First-principles data

Nb5O12 (C2) / r²SCAN (remark: doubtful: it includes the strain energy of another functional's geometry) / formation enthalpy -2.7 eV/atom
Al10CoTa (R-3) / PET-OMat-S (machine-learned potential) / formation enthalpy -0.1 eV/atom
Cu2Si4TaY (P4mm) / LDA (remark: doubtful: it includes the strain energy of another functional's geometry) / formation enthalpy -0.4 eV/atom
AsGa4N2P (I-42m) / PET-MAD-S 1.6 (machine-learned potential) / formation enthalpy -0.3 eV/atom
CaNi4O7 (C2/c) / PBE+U / formation enthalpy -1.2 eV/atom
rock salt LaN / GGA-PBEsol / formation enthalpy -1.4 eV/atom [expt.: formation enthalpy = -71.5 kcal/mol, or -1.55 eV/atom (298 K)]
CsSrClI2 (P4/mmm) / LDA (remark: doubtful: it includes the strain energy of another functional's geometry) / formation enthalpy -2.2 eV/atom
Au2CdLiPd4 (Pmmm) / PET-OMat-S (machine-learned potential) / formation enthalpy -0.3 eV/atom
Pb3S2Se (P-3m1) / GGA-PBE / formation enthalpy -0.6 eV/atom
S2Ta (R-3m) / PBE+D3(BJ) / formation enthalpy -1.1 eV/atom [expt.: S2Ta (phase not stated): formation enthalpy = -354 kJ/mol (298.15 K)]
MnNaO4Tl (Cmcm) / PBE+U / formation enthalpy -1.4 eV/atom
ordered Si0.5Sn0.5 (Cm) / WC (remark: doubtful: it includes the strain energy of another functional's geometry) / formation enthalpy 0.1 eV/atom
C2TaVW (R3m) / PET-OMAD-S (machine-learned potential) / formation enthalpy -0.4 eV/atom
Hf2O8SnTi (P2) / SevenNet-0 (machine-learned potential) / formation enthalpy -3.0 eV/atom
C7Ge5 (Pmm2) / AM05 (remark: doubtful: it includes the strain energy of another functional's geometry) / formation enthalpy 0.9 eV/atom
Nb2O5 (P2/m) / GGA-PBE (remark: doubtful: it includes the strain energy of another functional's geometry) / formation enthalpy -2.7 eV/atom [expt.: formation enthalpy = -454 kcal/mol (high-temperature form, 298 K)]
ordered Zr0.5Ti0.5H (Pmmm) / PET-OMAD-S (machine-learned potential) / formation enthalpy -0.4 eV/atom
GeSb2Se4 (R3m) / r²SCAN (remark: doubtful: it includes the strain energy of another functional's geometry) / formation enthalpy -0.2 eV/atom
Co3Mn3Si2 (P-4m2) / LDA (remark: doubtful: it includes the strain energy of another functional's geometry) / formation enthalpy -0.2 eV/atom
CTi (P6_3/mmc) / r²SCAN+rVV10 (remark: doubtful: it includes the strain energy of another functional's geometry) / formation enthalpy -0.8 eV/atom [expt.: CTi (Fm-3m): formation enthalpy = -44.1 kcal/mol (298 K)]
BaO6SnZr2 (P4/mmm) / GGA-PBEsol / formation enthalpy -2.9 eV/atom
As3In5PSb (R3m) / GGA-PBEsol / formation enthalpy -0.1 eV/atom
BaS3Ta (P6_3/mmc) / GGA-PBE (remark: doubtful: it includes the strain energy of another functional's geometry) / formation enthalpy -1.6 eV/atom
AsFeSi (F-43m) / MACE-MPA-0 (machine-learned potential) / formation enthalpy -0.1 eV/atom